DFT results

With r²SCAN+U, we obtain for LiBa2ScO4 (P4/mmm) a crystal density of 4.77 g cm⁻³.

With r²SCAN+U, we obtain for orthorhombic NdCrO3 a crystal density of 7.02 g cm⁻³ and an energy above the convex hull of competing phases of -116 meV/atom. In the lab, it shows a density of 7.088 g/cm³ (perovskite, from unit-cell volume).

With r2SCAN, we obtain for Bi12Ta3WO28 (P1) a crystal density of 9.28 g cm⁻³, an energy above the convex hull of competing phases of 40 meV/atom and a crystal binding energy relative to isolated atoms of 4.98 eV per atom.

With r2SCAN, we obtain for Hf2TiN (P6_3/mmc) a crystal density of 10.75 g cm⁻³, an energy above the convex hull of competing phases of 146 meV/atom, a crystal binding energy relative to isolated atoms of 6.49 eV per atom and an electronic density of states at the Fermi level N(EF) of 0.83 per eV per atom.